AuMg3Zn8 in No. 160 by hybrid DFT (HSE06) => density of states N(E) averaged over approximately E_F ± 0.4 eV 0.222 states/eV per atom
Cu8Ga6Ni (0001) surface in No. 148, 9.9 Å thick film by DFT (r2SCAN) => density of states N(E) averaged over approximately E_F ± 0.2 eV 0.318 states/eV per atom
CuTa (100) surface in No. 129, 11.1 Å thick film by vdW-DF3-opt1 => electron work function 4.43 eV
YNiGe in Pnma, Ta substituting for Y, 1 in 8 by HSE12 => density of states N(E) averaged over approximately E_F ± 0.4 eV 0.313 states/eV per atom
InAl3P4 in R3m, neutral Al vacancy (site 1 of 3), 32-atom cell, from the pure elements by PET-OMat-S (machine-learned potential) => defect formation energy 4.62 eV
NbSi6Ti2 (001) surface in No. 21, 6.6 Å thick film by DFT (LDA) => electron work function 4.12 eV
CrS8Sb3 in No. 166 by rVV10 (remark: without LO-TO splitting) => ω_max(Γ) 324 1/cm
AsSZr (100) surface in No. 71, 3.6 Å thick film by DFT (r2SCAN) => ⟨d_NN⟩ 2.423 angstrom, extent of the slab's atomic coordinates along the surface normal 2.773 angstrom, smallest interatomic separation 2.416 angstrom
CuNi5V2 in No. 65 by DFT (LDA) (remark: doubtful: it includes the strain energy of another functional's geometry) => ΔE_f -0.20 eV per atom
PtSn2 (010) surface in No. 14, 6.6 Å thick film by DFT-PBEsol => electron work function 4.22 eV
In3S6Sc in No. 11 by DFT (LDA) => theoretical lowest direct band-gap energy E_dir 1.264 eV
CuHfSc (110) surface in No. 107, 11.1 Å thick film by MS-B86bl (remark: doubtful: it includes the strain energy of another functional's geometry) => surface energy σ 1.39 J m-2